According to r2SCAN on r2SCAN+rVV10 geometries, intact adsorbed MeSH on clean Ru(0001) (surface coverage 0.99 nm⁻²) (remark: at best metastable, as a reacted form is lower) has a Φ (with adsorbate) of 4.02 eV.

At the r2SCAN on r2SCAN+rVV10 geometries level, intact adsorbed MoF6 on Mo(110), with half a layer of O in threefold hollows (2×1) (coverage 0.89 per nm²) (remark: partly dissociated, with a bond stretched by over 18%; at best metastable, as a reacted form is lower; a bond of the surface opens) shows a Φ (with adsorbate) of 6.07 eV.

At the r2SCAN on r2SCAN+rVV10 geometries level, intact adsorbed HCHO on clean RuAl(110) surface (surface coverage 1.00 nm⁻²) shows a Φ (with adsorbate) of 4.60 eV.

According to r2SCAN on r2SCAN+rVV10 geometries, intact adsorbed O3 on clean Cu(111) (surface coverage 1.14 nm⁻²) (remark: at best metastable, as a reacted form is lower) has a Φ (with adsorbate) of 5.35 eV.

According to r2SCAN on r2SCAN+rVV10 geometries, intact adsorbed (benzene)(1,3-cyclohexadiene)ruthenium on clean TiN(100) surface (surface coverage 0.86 nm⁻²) (remark: partly dissociated, with a bond stretched by over 18%) has a Φ (with adsorbate) of 2.96 eV.

At the r2SCAN on r2SCAN+rVV10 geometries level, intact adsorbed SiHCl3 on clean W(110) (surface coverage 0.88 nm⁻²) (remark: at best metastable, as a reacted form is lower) shows a Φ (with adsorbate) of 3.86 eV.

At the r2SCAN on r2SCAN+rVV10 geometries level, intact adsorbed SiHCl3 on Ir(111), with a quarter layer of O in fcc hollows (2×2) (coverage 0.98 per nm²) (remark: partly dissociated, with a bond stretched by over 18%; at best metastable, as a reacted form is lower) shows a Φ (with adsorbate) of 5.88 eV.